* WTiN₂ in P6̄m2: DFT (r2SCAN) volume 10 Å³ per atom
* MoWO4 in Cmmm: revTPSS (remark: doubtful: it includes the strain energy of another functional's geometry) formation energy -1.8 eV per atom
* Co₁₉Nd₂Si₃ in C2/m: DFT-PBE formation energy -0.2 eV per atom
* GaInNAs in P3m1, +1.6% biaxial strain in the (0001) plane: DFT-PBEsol density of states within about 0.2 eV of the Fermi level 0.308 states/eV per atom, mean Fermi velocity 4.054 10⁵ m/s, mean in-plane stress, positive in tension 1.225 GPa
* Ta2O5 in Pmm2, +1.6% biaxial strain in the (001) plane: DFT (LDA) longest distance from Ta to its first shell of neighbours 2.368 Å, strain normal to the (001) plane -0.964 %
* In₄AsSb₃ in Cm, at 0.5 GPa: LAK (remark: doubtful: the gap is so narrow that the bands may be crossed or inverted) theoretical band gap 0.1 eV
* Te in P4/mmm: r2SCAN+D3(BJ) bulk modulus 58 GPa; vs observed: Te (P3121): bulk modulus = 23 GPa (298 K, isothermal)
* AgMn₂F₆ in P321: PBE+U formation energy -2.5 eV per atom
* W₄Se₅Te₃ in P3m1, -3.6% biaxial strain in the (0001) plane: PBE+D3(BJ) lattice constant a 3.239 Å, lattice constant c 26.67 Å, density 10.37 g/cm³, mean distance to the nearest neighbour 2.568 Å, shortest distance from Se to its first shell of neighbours 2.520 Å, longest distance from Se to its first shell of neighbours 2.530 Å
* spinel cadmium chromium sulfide, on the lattice of MnCr2S4: DFT-PBE mean distance to the nearest neighbour 2.396 Å, mean distance from the Cd site to its 4 nearest neighbours 2.461 Å
* Fe2Co3Ni3 in P-4m2, +1.5% biaxial strain in the (001) plane: MEAM (force field) energy relative to the unstrained cell 3.901 meV/atom, mean in-plane stress, positive in tension 3.570 GPa
* MoWSe₄ in C2/m, -4.5% uniaxial strain along [010], other dimensions held: PBE+D3(BJ) (remark: doubtful) electron effective mass 0.43 electron masses
* Zr₃HfO₈ in P4̄m2, +2.4% uniaxial strain along [110]: GW (G0W0 from PBE) theoretical smallest direct gap 5.559 eV
* Sc₂InBN₄ in I4̄m2: DFT-PBE electron effective mass 0.60 electron masses
* arsenic(III) sulfide (As₂S₃), sheet, -2% uniaxial strain in its plane, at right angles to a shortest lattice vector: PET-MAD-S 1.6 (machine-learned potential) (remark: doubtful: it relaxed to a cell whose proportions differ from the given one's by over 8%; without LO-TO splitting) highest zone-center phonon 390 cm⁻¹
* LaYO3 in P3m1: rSCAN (remark: doubtful: it includes the strain energy of another functional's geometry) formation energy -3.8 eV per atom